Within r2SCAN+rVV10, the reaction O-H* + InMe3 → O-InMe2* + CH4 (InMe3 = trimethylindium) at a full inhibitor layer of (dimethylamino)trimethylsilane (bound by SiMe3(NMe2) + H* → SiC3H9* + C2H7N; 2.5 per nm²), less one molecule per cell, on amorphous HfO2 with 6.7×10¹⁴ OH/cm² (in-plane cell area 1.19 nm²) (remark: not checked against measurements; one patch of a glass that a learned potential made) is found to have a transition-state energy relative to the separated reactants of -0.38 eV, an activation barrier relative to the adsorbed state of 0.86 eV, an ETS(inhibited) − ETS(uninhibited), each at its best site of 0.44 eV, a ΔE, separated reactants → adsorbed products of -1.08 eV and an overall energy change of reaction from isolated reactants to isolated products of -2.03 eV.

The reaction MoCl5 → MoCl4* + Cl* at a full inhibitor layer of (dimethylamino)trimethylsilane (bound by SiMe3(NMe2) → SiC5H14N* + ½ H2; 1.9 per nm²), less one molecule per cell, on bare cubic-phase TaN(100) with a distortion (in-plane cell area 1.54 nm²) was studied in r2SCAN+rVV10 (remark: its electronic state is in doubt; the ideal slab's distortion is peculiar to this cell), where its r‡(Mo–Cl) for the reacting atoms equals 2.98 angstrom, its r‡(Mo–N) for the reacting atoms equals 2.21 angstrom and its r‡(Cl–Ta) for the reacting atoms equals 2.63 angstrom.

Within transition-state theory on rev-vdW-DF2//r2SCAN+rVV10, tricarbonyl(1,3-cyclohexadiene)ruthenium adsorbed on a full inhibitor layer of butanethiol (bound by BuSH → C4H9S* + ½ H2; 6.1 per nm²), less one molecule per cell, on bare Cu(111) surface (supercell area 1.48 nm², p_gas = 10 Pa) (remark: not checked against measurements; with estimated vibrations) is found to have a lg θeq for molecular adsorption at 250 °C, with no reactions considered of -10.2.

Within transition-state theory on r2SCAN+rVV10, dicarbonyl(cyclopentadienyl)(ethyl)ruthenium adsorbed on a full inhibitor layer of acetic acid (bound by AcOH + OH* → C2H3O2* + H2O; 3.4 per nm²), less one molecule per cell, on amorphous SiO2 with 4.1 OH per nm² (1.45 nm² cell, gas at 10 Pa) (remark: not checked against measurements; one patch of a glass that a learned potential made; the slab has a lower form; with estimated vibrations) is found to have a lg θeq for molecular adsorption at 250 °C, with no reactions considered of -7.7.

The reaction Mo(NtBu)2(NMe2)* + H2 → MoH(NtBu)2* + HNMe2 on Cu2O(100) with 5.6 bridging OH per nm² (a model of copper's native oxide), carrying the product of O-H* + Mo(NtBu)2(NMe2)2 → O-Mo(NtBu)2(NMe2)* + HNMe2 (in-plane cell area 1.43 nm²) was studied in rev-vdW-DF2//r2SCAN+rVV10 (remark: not checked against measurements; a higher saddle may lie on the way; an approximate top, which may be no true saddle), where its activation barrier relative to the adsorbed state equals 0.91 eV and its transition-state energy relative to the separated reactants equals 0.83 eV.

The reaction MoCl3(μ-O)* + H2 → MoHCl2(μ-O)* + HCl on Si(100)-(2×1), with one H on each dimer atom, carrying the product of MoOCl4 → MoOCl3* + Cl* (opening one of the surface's Si-Si bonds) (supercell area 1.18 nm², p_gas = 10 Pa) was studied in transition-state theory on r2SCAN+rVV10 (remark: not checked against measurements; a lower path may exist; other bonds change too; the precursor's own reaction is doubtful), where its log10(r_net / s⁻¹) per site at 150 °C, competing reactions neglected equals -8.4, its log10(r_net / s⁻¹) per site at 250 °C, competing reactions neglected equals -6.4, its log10(r_net / s⁻¹) per site at 350 °C, competing reactions neglected equals -5.0 and its log10(r_net / s⁻¹) per site at 450 °C, competing reactions neglected equals -3.9.

Within optB88-vdW//r2SCAN+rVV10, the reaction Ge-H* + RuCp2 → Ge-Ru(C5H5)* + CpH (RuCp2 = bis(cyclopentadienyl)ruthenium) on Si0.5Ge0.5(100)-(2×1):H (1 H per dimer atom) (in-plane cell area 1.22 nm²) (remark: r2SCAN+rVV10 missed its lab check on barriers; one random arrangement of the alloy) is found to have an activation barrier relative to the adsorbed state of 1.66 eV and a transition-state energy relative to the separated reactants of 0.96 eV.

The reaction CCTBA → C12H9Co2O6* + H* (by C-H scission; CCTBA = dicobalt hexacarbonyl tert-butylacetylene) at a full inhibitor layer of (dimethylamino)trimethylsilane (bound by SiMe3(NMe2) → SiC5H14N* + ½ H2; 1.9 per nm²), less one molecule per cell, on bare Ru(0001) surface (supercell area 1.57 nm², p_gas = 10 Pa) was studied in transition-state theory on optB88-vdW//r2SCAN+rVV10 (remark: not checked against measurements; an unconfirmed saddle; with estimated vibrations), where its Arrhenius activation energy Ea with the adsorbed state as initial state, T = 250 °C equals 0.17 eV, its log10 k_fwd (k_fwd in s⁻¹, adsorbed reactant) at 250 °C equals 11.5, its log10 of the reverse rate constant in s⁻¹ at 250 °C equals 6.7 and its log10 of the fraction of impinging molecules that react at 250 °C equals 0.0.

Within r2SCAN+rVV10, tris(acetylacetonato)ruthenium adsorbed on disordered RuO2 layer on Ru(0001), with 3.8 OH per nm² (a model of ruthenium's native oxide) (1.57 nm² cell) (remark: one patch of a glass that a learned potential made) is found to have a dipole moment change per cell upon adsorption (positive end outward = positive) of 1.28 e Å, a work function change upon adsorption of -1.46 eV, a zero-point energy correction to the adsorption energy of 0.06 eV and an entropy change on adsorption (harmonic approximation, 250 °C, 1 bar) of -258 J/(mol K).

The reaction MoO2Cl2 → MoO2Cl* + Cl* at a full inhibitor layer of aniline (bound by aniline → C6H6N* + H*; 3.6 per nm²) on bare CoSi2(111) with the surface stacking sequence Si/Co/Si (supercell area 1.10 nm², p_gas = 10 Pa) was studied in transition-state theory on optB88-vdW//r2SCAN+rVV10 (remark: not checked against measurements; from a constrained structure, not a true saddle; the inhibitors move aside, over an unknown barrier; the top may be a constrained point on the way into the layer; with estimated vibrations), where its log10(r_net / s⁻¹) per site at 250 °C, competing reactions neglected equals -2.5, its log10(r_net / s⁻¹) per site at 400 °C, competing reactions neglected equals -3.9 and its log10(r_net / s⁻¹) per site at 550 °C, competing reactions neglected equals -5.8.

Within rev-vdW-DF2//r2SCAN+rVV10, the reaction MoCl5 → MoCl4* + Cl* at a full inhibitor layer of aniline (bound by aniline → C6H6N* + ½ H2; 2.4 per nm²), less one molecule per cell, on bare Ta(110) surface (in-plane cell area 1.23 nm²) (remark: not checked against measurements; its electronic state is in doubt) is found to have a transition-state energy relative to the separated reactants of -6.29 eV, an activation barrier relative to the adsorbed state of 0.33 eV and a ΔE, separated reactants → adsorbed products of -6.47 eV.

Within r2SCAN+rVV10, the reaction C4H11O3Si* + H2 → Si(nBu)(OH)3 + H* at a full inhibitor layer of butyltrihydroxysilane (bound by Si(nBu)(OH)3 + NH2* → SiC4H11O3* + NH3; 3.4 per nm²) on a-Si3N4 surface bearing 4.3 NH2 groups and 4.3 NH groups per nm² (in-plane cell area 1.16 nm²) (remark: its edge-sharing tetrahedra may be unusually reactive; one patch of a glass that a learned potential made; the slab has a lower form) is found to have a H-Si distance of the bond formed in the reaction, in the product geometry of 1.47 angstrom.

The reaction Ru(acac)3 → C15H20O6Ru* + H* (by C-H scission; Ru(acac)3 = tris(acetylacetonato)ruthenium) on bare W(110) surface (in-plane cell area 1.48 nm²) was studied in rev-vdW-DF2//r2SCAN+rVV10 (remark: r2SCAN+rVV10 missed its lab check on barriers; a lower path may exist; crowded by its periodic images; the adsorbed molecule has a nearly broken bond), where its activation barrier relative to the adsorbed state equals 1.90 eV.

The reaction Mo(MeCp)(CO)(NO)* + H2 → Mo(MeCp)(CO)(NO)(H2) (which leaves the surface) on AlN(0001), with NH2 on three in four of the top Al atoms and NH3 on the rest, carrying the product of Mo(MeCp)(CO)2(NO) → Mo(MeCp)(CO)(NO)* + CO (supercell area 1.00 nm², p_gas = 10 Pa) was studied in transition-state theory on HSE06-D3(BJ)//r2SCAN+rVV10 (remark: not checked against measurements; the polar slab has an unscreened field), where its Arrhenius activation energy Ea with the adsorbed state as initial state, T = 250 °C equals 0.91 eV, its log10 k_fwd (k_fwd in s⁻¹, adsorbed reactant) at 250 °C equals 2.4, its log10 of the reverse rate constant in s⁻¹ at 250 °C equals 4.7, its Arrhenius activation energy of the gaseous product's desorption step, 250 °C equals 0.55 eV, its log10 of the desorption rate constant of the gaseous product in s⁻¹ at 250 °C equals 11.8 and its log10 of the fraction of impinging molecules that react at 250 °C equals -9.7.

The reaction Ru(dmbd)(CO)3 → Ru(dmbd)(CO)2* + CO (Ru(dmbd)(CO)3 = tricarbonyl(2,3-dimethylbutadiene)ruthenium) on hydroxylated wurtzite ZnO(0001) (5.6 bridging OH/nm²) (in-plane cell area 1.08 nm²) was studied in r2SCAN+rVV10 (remark: the polar slab has an unscreened field), where its Ru-O distance of the bond formed in the reaction, in the product geometry equals 2.20 angstrom.

Within r2SCAN+rVV10, a full inhibitor layer of pinacolborane (bound by HBpin → HBpin*) on bare TiN(100) (1.78 nm² cell, 2.2 molecules per nm²) (remark: this method missed its lab check on layers' densities and losses; its electronic state is in doubt) is found to have an average ΔE of reaction per molecule of -1.86 eV.